formula & case & functional & remark & result \\
\hline
bare AlN (10$\bar{1}$0) substrate & surface Al atom (bonded to 3 N, and to Cl of the adsorbate; level with the adsorbate-free surface's top heavy atom; Al-N 1.78 to 1.90 Å, Al-adsorbate Cl 2.29 Å; one of 2 alike) beside intact adsorbed TaCl5, θ = 1.08 nm⁻² & PBEsol ΔSCF on r²SCAN+rVV10 geometries & its lab check passed, but had no case like this; partly dissociated, with a bond stretched by over 18%; its calibration, in a metal, may not carry over; at best metastable, as a reacted form is lower & Al 2p3/2 BE (vs. E$_{vac}$ of the adsorbate-free surface, one-point calibration to experiment) 77.81 eV \\
adsorbate-free Al(111) & surface Al atom (bonded to 9 Al, and to W of the adsorbate; level with the adsorbate-free surface's top heavy atom; one of 2 alike) beside the adsorbed product of the step WCl5 → WCl4* + Cl*, θ = 0.91 nm⁻² & RPBE ΔSCF on r²SCAN+rVV10 geometries & its lab check passed, but had no case like this; the product may have lower forms & Al 2p3/2 binding energy (referenced to the Fermi level, calibrated to one measured line) 72.51 eV; Al 2p3/2 CLS relative to the substrate component -0.14 eV \\
TiN(111), with a full layer of NH in the places of the next N & Al atom (bonded to 3 Cl, and to N of the surface) of intact adsorbed AlCl3, coverage 1.08 per nm² & PBEsol ΔSCF on r²SCAN+rVV10 geometries & its lab check passed, but had no case like this; an idealized termination; its calibration, in a metal, may not carry over; a bond of the surface opens & Al 2p3/2 binding energy (referenced to the Fermi level, calibrated to one measured line) 74.30 eV \\
bare amorphous Al2O3 & surface Al atom (bonded to 3 O, and to O of the adsorbate; 0.1 Å below the adsorbate-free surface's top heavy atom) beside reacted acetic acid (split into C2H3O2 (on Al) and H (on O)), coverage 0.90 per nm² & PBEsol ΔSCF on r²SCAN+rVV10 geometries & one small patch, and a learned potential made the glass; its calibration, in a metal, may not carry over; other products may be lower & Al 2p3/2 BE (vs. E$_{vac}$ of the adsorbate-free surface, one-point calibration to experiment) 79.64 eV \\
hydroxylated (0001) slab of hexagonal La$_{2}$O$_{3}$ (OH coverage: 10.0 nm⁻²) & Al atom (in CH3AlCl; bonded to C and Cl, and to 2 O of the surface) of the adsorbed product of the step O-H* + AlMe2Cl → O-AlMeCl* + CH4, θ = 0.83 nm⁻² & PBEsol ΔSCF on r²SCAN+rVV10 geometries & its lab check passed, but had no case like this; one of several forms of this termination; the surface is metastable, as it has a lower form; its calibration, in a metal, may not carry over; the product may have lower forms; a little less sure, as it converged slowly & Al 2p3/2 BE (vs. E$_{vac}$ of the adsorbate-free surface, one-point calibration to experiment) 77.04 eV \\